Computed values

migration of Zr atoms through the bulk molybdenum lattice
functional: RPBE
remark: the same calculation in r2SCAN missed its lab check
substitutional zirconium energy relative to the most stable zirconium state there: 0.00 eV
relative energy of the substitutional Zr–vacancy pair on Mo sites, referenced to the most stable Zr state there: 2.60 eV

grain boundary diffusion of Zr along the Σ5 (310)[001] symmetric tilt grain boundary in fcc Rh
functional: DFT (PBEsol)
remark: the same calculation in r2SCAN missed its lab check
substitutional zirconium energy relative to the most stable zirconium state there: 0.00 eV
relative energy of the Zr interstitial or interstitialcy, referenced to the most stable Zr state there: 0.97 eV